Computed values

a-Hf18.18Si18.18N18.18O45.45, F(i) defect, mean over sites, Fermi level at the valence band's top, against F2 molecules; r²SCAN (remark: the same calculation in HSE06 failed its lab check in oxides; a learned potential made the glass); formation energy (charge 0): -2.36 eV; formation energy (charge -1): -2.06 eV
a-Al40O60, Si(Al) defect, mean over sites, Fermi level at the valence band's top, against Si and fcc Al; r²SCAN (remark: the same calculation in HSE06 failed its lab check; a learned potential made the glass); formation energy (charge +1): -0.71 eV; formation energy (charge 0): 3.60 eV; formation energy (charge -1): 7.07 eV
a-Al42.86N14.29O42.86, C(N) defect, mean over sites, Fermi level at the valence band's top, against graphite and N2 molecules; r²SCAN (remark: the same calculation in HSE06 failed its lab check in oxides; a learned potential made the glass); formation energy (charge +2): 3.02 eV; formation energy (charge +1): 3.52 eV; formation energy (charge 0): 4.47 eV; formation energy (charge -1): 6.02 eV
a-Ta28.57O71.43, P(O) defect, mean over sites, Fermi level at the valence band's top, against black P and O2 molecules; r²SCAN (remark: the same calculation in HSE06 failed its lab check; a learned potential made the glass); formation energy (charge +1): 3.41 eV; formation energy (charge 0): 6.24 eV; formation energy (charge -1): 8.72 eV
amorphous Ga2O3, interstitial Ag, mean over sites, Fermi level at the valence band's top, against fcc Ag; r²SCAN (remark: the same calculation in HSE06 failed its lab check; a learned potential made the glass; only 1 of 6 sites gave a value); formation energy (charge 0): 3.95 eV
amorphous SnO2, Si on Sn's site, mean over sites, Fermi level at the valence band's top, against Si and grey Sn; r²SCAN (remark: the same calculation in HSE06 failed its lab check; a learned potential made the glass; only 2 of 6 sites gave a value); formation energy (charge -2): 1.49 eV
a-La18.18Si18.18O63.64, Zn(La) defect, mean over sites, Fermi level at the valence band's top, against hcp Zn and double hcp La; r²SCAN (remark: the same calculation in HSE06 failed its lab check; a learned potential made the glass); formation energy (charge 0): 7.48 eV; formation energy (charge -1): 7.98 eV
InGaZnO₄ glass, tin replacing indium, mean over sites, Fermi level at the valence band's top, against grey Sn and tetragonal In; r²SCAN (remark: the same calculation in HSE06 failed its lab check; a learned potential made the glass; only 2 of 6 sites gave a value); formation energy (charge 0): 1.32 eV
a-La20Al20O60, Ge(Al) defect, mean over sites, Fermi level at the valence band's top, against Ge and fcc Al; r²SCAN (remark: the same calculation in HSE06 failed its lab check; a learned potential made the glass); formation energy (charge +1): 1.95 eV; formation energy (charge 0): 5.50 eV; formation energy (charge -1): 7.43 eV
a-Te33.33O66.67, O(i) defect, mean over sites, Fermi level at the valence band's top, against O2 molecules; r²SCAN (remark: the same calculation in HSE06 failed its lab check; a learned potential made the glass); formation energy (charge +1): -0.21 eV; formation energy (charge 0): 0.00 eV; formation energy (charge -1): 1.56 eV; formation energy (charge -2): 2.18 eV
hydrogenated amorphous silicon, with 10% H, Vac(H) defect, mean over sites, Fermi level at the valence band's top, against H2 molecules; r²SCAN (remark: the same calculation in HSE06 failed its lab check in oxides; a learned potential made the glass); formation energy (charge +1): -0.01 eV; formation energy (charge 0): 0.26 eV; formation energy (charge -1): 0.79 eV
a-Si40N40O20, Si(O) defect, mean over sites, Fermi level at the valence band's top, against Si and O2 molecules; r²SCAN (remark: the same calculation in HSE06 failed its lab check in oxides; a learned potential made the glass); formation energy (charge +2): 5.51 eV; formation energy (charge +1): 6.50 eV; formation energy (charge 0): 7.78 eV; formation energy (charge -1): 10.46 eV; formation energy (charge -2): 13.37 eV